Computed values

With r2SCAN meta-GGA, we obtain for an H atom (neighbours Ga at 1.93 Å (which has 4 O), In at 2.00 Å (5 O), In at 2.23 Å (3 O); nearest O at 2.45 and 2.52 Å) at an O vacancy holding one H (charge -1; as H on metal; the missing O was bonded to 3 In and 1 Ga; nearest metals In at 1.7 Å, Ga at 2.2 Å, In at 2.2 Å, Ga at 2.5 Å and Ga at 3.5 Å) in amorphous In-Ga mixed oxide with a molar In-to-Ga ratio of 2:1 (remark: such values missed their lab check, which had only other elements; a learned potential made the glass; metals trap two of the electrons, and in HSE06 such forms are almost never as stable as charge +1) a quadrupole coupling C_Q of ²H of 0.031 MHz and a field-gradient asymmetry η of 0.79.
Calculations on substitutional Ru (Si site) at the (110) twin boundary of NiSi in the MnP structure (solute coverage of 1.47 nm⁻²) with r2SCAN + Landauer transport (remark: this method missed its lab check on pure metals' clean boundaries; may not be converged) yield a specific resistance added to the clean boundary's of 0.48 fΩ m², a specific resistance of 1.65 fΩ m², a mean electron reflection probability of 49.9 % and a Landauer conductance per area of 0.3033 ×10¹⁵ S/m².
With r2SCAN+rVV10, we obtain for antipolar orthorhombic (Pbca) ZrO2 with Ge on 6.25% of the cation sites (clamped to the polar phase's (001) plane at +1% biaxial strain, in its own lowest orientation, one quasi-random Zr30Ge2O64 cell) an effective coordination number of Ge of 5.8, a mean bond length of Ge of 1.956 Å, an effective coordination number of Zr of 6.7, a mean bond length of Zr of 2.156 Å, an effective coordination number of O of 3.3 and a mean bond length of O of 2.137 Å.
With DFT (PBEsol), we obtain for hydrogen interstitial at the Σ5 (310)[001] symmetric tilt GB in NiAl (CsCl structure type) (one impurity atom per 0.78 nm²) (remark: not checked against measurements) a Rice-Wang change in the work of separation per solute atom (negative if embrittling) (solute at its most stable site on either fracture surface) of -0.66 eV.
With r2SCAN ΔSCF on r2SCAN+rVV10 geometries, we obtain for a Hf atom (bonded to 3 N and 5 C, and to Si of the surface) of intact adsorbed HfCp(NMe2)3 on bare (100)-oriented silicon surface with asymmetric dimers in a primitive (2×2) pattern (adsorbate coverage of 0.85 per nm²) (remark: not checked against measurements; partly dissociated, with a bond stretched by over 18%; less sure, as electrons probably drifted into a level that the hole pulls down; less sure for a transition metal in a compound) a core-level Hf 4f7/2 binding-energy shift (relative to Hf bonded to 3 N and 5 C in gaseous HfCp(NMe2)3) of 1.15 eV and a final-state (screening) part of the Hf 4f7/2 shift (relative to Hf bonded to 3 N and 5 C in gaseous HfCp(NMe2)3) of -2.03 eV.
Calculations on the reaction MoO2(CH3)I* + H* → MoO2I* + CH4* on Mo(321) with harmonic transition-state theory on rev-vdW-DF2 (remark: this method missed its lab check on barriers; only an estimate, as no saddle converged) yield a log10 of the forward rate constant in s⁻¹ (200 °C, per site at unit coverages) of -1.5, a log10 of the forward rate constant in s⁻¹ (300 °C, per site at unit coverages) of 1.2, a log10 of the forward rate constant in s⁻¹ (400 °C, per site at unit coverages) of 3.0 and a log10 of the backward rate constant in s⁻¹ (300 °C, per site at unit coverages) of 5.8.
Calculations on the gas-phase insertion TS for MoF<sub>6</sub> + SiCl<sub>2</sub> → Mo(SiCl<sub>2</sub>F)F<sub>5</sub> (S = 0 pathway) with ωB97X-D3(BJ) yield a Mo-F distance (breaking bond) of 1.87 Å, a Mo-F Mayer bond order (breaking bond) of 0.82, a Mo-Si distance (forming bond) of 3.33 Å, a Mo-Si Mayer bond order (forming bond) of 0.24, a Si-F distance (forming bond) of 2.58 Å and a Si-F Mayer bond order (forming bond) of 0.06.
Calculations on an O atom (in C6H18N3O3Sn; bonded to 2 O) of the adsorbed product of the step O-Sn(NMe2)3* + O3 → O-Sn(NMe2)2(NMeCH2-OOOH)* (earlier: Sn(NMe2)4 binds at O-H and loses NMe2 as HNMe2) on α-cristobalite SiO2(101) with 4.9 single silanols per nm² (coverage 0.61 per nm²) with r2SCAN+rVV10 (remark: the product may have lower forms) yield a shortest bond length O-O of 1.42 Å, a longest bond length O-O of 1.45 Å and a height above the adsorbate-free surface's top heavy atom of 1.0 Å.
With RPBE ΔSCF on r2SCAN+rVV10 geometries, we obtain for a surface Ru atom (bonded to 9 Ru, and to N of the adsorbate; level with the adsorbate-free surface's top heavy atom; one of 2 alike) beside the adsorbed product of the step NMe2* → MeN=CH2* + H* (earlier: NMe2 is adsorbed alone) on pristine ruthenium (0001) substrate (adsorbate coverage of 0.99 per nm²) (remark: its lab check passed, but had no case like this; the product may have lower forms) a core-level Ru 3d5/2 binding energy (from the Fermi level, calibrated to one measured line) of 279.83 eV and a core-level Ru 3d5/2 binding-energy shift (relative to the substrate's own line) of -0.16 eV.
Calculations on an O vacancy near the interface of amorphous SiO2 on amorphous InGaZnO4 (model 2) (2.3 Å into the amorphous InGaZnO4 from interface 1, at a site bonded to 1 Ga + 1 In + 1 Zn) with r2SCAN meta-GGA (remark: one site in one model; shallow levels aren't counted; the defect moves or rebonds away from this site; a lower structure may be missing) yield a stable charge across the gap of amorphous InGaZnO4 of 2 e.
With CCSD(T)//ωB97X-D3(BJ), we obtain for the electron-impact cleavage of gaseous [AlF<sub>3</sub>]2 into the monomer cation AlF<sub>3</sub>⁺, a neutral AlF<sub>3</sub> monomer and 2 outgoing electrons (remark: not checked against measurements) a thermochemical threshold energy at 0 K of 16.71 eV.
Calculations on the reaction CHCCHCC* → CHCC* + CHC* on Al/Co-terminated CoAl(110) with rev-vdW-DF2 yield a C-C distance in the transition state (breaking bond) of 2.17 Å, a magnitude of the transition state's imaginary frequency (rigid slab) of 211 cm-1, a net Bader charge on the adsorbate in the transition state of -2.51 e and a zero-point correction to the forward barrier of -0.07 eV.